First-principles data

With DLPNO-CCSD(T)/CBS//B3LYP-D4 plus ωB97M-V/SMD solvation, we obtain for the reaction SiF<sub>3</sub>(NHBH<sub>2</sub>) + HF → BH<sub>2</sub>(NH<sub>2</sub>) + SiF<sub>4</sub> in aqueous solution (undissociated molecules at 1 mol/L in pure water, no explicit solvent) (remark: checked against only a few measurements; the continuum hydrates HF too weakly) a Gibbs free energy of reaction at 25 °C of -69.1 kJ/mol.
Calculations on a silicon atom occupying a gallium lattice site neighboring a manganese atom occupying a gallium lattice site in gallium mononitride (charge 0, spin 5/2, about Cs symmetry, nucleus: Ga with 4 N at 1.91 to 1.96 Å, 3.18 Å from the atom with the most spin) with HSE06 (remark: the isotropic part lacks core polarization) yield a smallest-magnitude principal value of the ⁶⁹Ga hyperfine tensor of 7.24 MHz, a ⁶⁹Ga A-tensor eigenvalue of intermediate magnitude of 8.04 MHz and a ⁶⁹Ga principal hyperfine coupling constant (largest in magnitude) of 9.52 MHz.
With RPBE//rev-vdW-DF2, we obtain for the reaction Ir(EtCp)(CO)2* → Ir(EtCp)(CO)* + CO* on Ir(111) precovered with 1.9 (EtCp) per nm² (1.61 nm² cell) (remark: it binds differently on the clean surface) a coverage-induced shift of the transition-state energy from its clean-surface value, both relative to the gas phase of 1.87 eV.
With rev-vdW-DF2//r²SCAN+rVV10, we obtain for EtSH adsorbed on β-Si3N4(0001) with 6.0 Si-H and 6.0 NH per nm² (coverage 0.67 per nm², intact) (remark: not checked against measurements) an E<sub>ad</sub> (negative values indicate attraction to the surface) of -0.42 eV.
Calculations on an N dangling bond back-bonded to two Si atoms near the nitrided SiO<sub>2</sub>/Si<sub>0.75</sub>Ge<sub>0.25</sub>(110) interface, with the Si<sub>0.75</sub>Ge<sub>0.25</sub> strained to Si (0.3 Å into the amorphous SiO2 from interface 2, total charge 0, reaction: N-H + H′2 → N-H′ + HH′) with HISS + transition-state theory with a kT/h prefactor (remark: one path at one site in one model; the same calculation in HSE06 missed its lab check) yield a log10(k<sub>f</sub>/s⁻¹) with zero-point energy correction at 125 °C of -28.7, a log10(k<sub>f</sub>/s⁻¹) with zero-point energy correction at 400 °C of -11.5, a log10 of the ZPE-corrected reverse rate constant in s⁻¹ at 125 °C of -28.7 and a log10 of the ZPE-corrected reverse rate constant in s⁻¹ at 400 °C of -11.5.
Calculations on the reaction CH2N(CH)CH2* → CH2NCH2* + CH* on Pt(111) with rev-vdW-DF2 (remark: not checked against measurements) yield a ΔE of reaction with adsorbates at infinite separation of -0.77 eV.
With HSE06, we obtain for a tantalum atom occupying a hafnium lattice site neighboring a barium atom occupying a hafnium lattice site in monoclinic hafnium(IV) oxide in P2<sub>1</sub>/c (charge 0, spin 1/2, about C1 symmetry, nucleus: Ba with 8 O at 2.41 to 3.28 Å, part of the defect, 4.42 Å from the atom with the most spin) (remark: this charge is never the stable one) a C<sub>Q</sub>(¹³⁷Ba) of -117 MHz, a η of 0.67, an atomic spin population (Voronoi partitioning) of 0.022 electrons, a s-orbital spin population in the atom's PAW sphere of 0.002 electrons, a p contribution to the site's PAW-sphere spin magnetisation of 0.015 electrons and an integrated d spin density inside the atomic PAW sphere of 0.008 electrons.
Calculations on P diffusion along the coincidence interface of Rh(111) with N-terminated TiN(111) (matched at 16:13 surface cells, rotated by 13.9°, TiN strained by -0.4% and -0.4%) with r2SCAN (remark: this method missed its lab check; an idealized interface) yield a segregation energy from the energetically most favorable site in bulk rhodium (negative if exothermic) of -1.02 eV.
Calculations on As on Si's site next to Cl on C's site in 4H-SiC in P63mc (on the hexagonal site of C and the hexagonal site of Si, net spin 1 μB at charge +1 and 0 μB at charge 0) with HISS + one-dimensional multiphonon theory with HSE06 coupling (remark: depends on the cell's size; near or past the s-wave limit, so it only shows fast capture; such values missed their lab check badly, and real capture can be far faster) yield a direct nonradiative multiphonon electron capture cross section at T = 300 K, initial charge state +1 of 1.4e-13 cm².
With r2SCAN, we obtain for carbon substituting for silicon with added hydrogen close to the interface between HfO<sub>2</sub> and Si(001) (3.2 Å into the Si from interface 1, the upper (001) face of Si against HfO2) (remark: one site in one model; the passivant doesn't stay bonded at the defect; its depth differs with its charge; not checked against measurements) an energy required to remove H as a free atom with E<sub>F</sub> at the top of the Si valence band of 3.12 eV, an energy required to remove H as a free atom with E<sub>F</sub> at the center of the Si bandgap of 2.74 eV and a binding energy relative to an isolated H atom with the Fermi level at the Si conduction band minimum (positive = bound) of 2.37 eV.
Calculations on the Al-terminated NiAl(100) surface with adsorbed Al(CH<sub>3</sub>CH(CH<sub>2</sub>)CH<sub>3</sub>)F with rev-vdW-DF2 (remark: this method missed its lab check) yield a formation energy relative to Al(s), CH<sub>4</sub>(g), HF(g) and H<sub>2</sub>(g) of -0.51 eV.
With PBEsol on HSE06 geometries, we obtain for a carbon atom occupying an oxygen lattice site neighboring a beryllium atom occupying a gallium lattice site in monoclinic gallium sesquioxide (charge 0, spin 1/2, on the Ga site with 4 O at a mean 1.84 Å and the O site with 3 Ga at a mean 1.87 Å, about C1 symmetry, nucleus: O with 1 Be at 1.67 Å and 3 Ga at 2.00 to 2.09 Å, 2.8 Å from the atom with the most spin) (remark: this charge is never the stable one) a ¹⁷O A<sub>iso</sub> of -11.5 MHz, a ¹⁷O dipolar hyperfine coupling T (A∥ = a<sub>iso</sub> + 2T) of -4.87 MHz, an eQV_zz/h at the ¹⁷O nucleus of -0.59 MHz and an atomic spin population (Voronoi partitioning) of 0.030 electrons.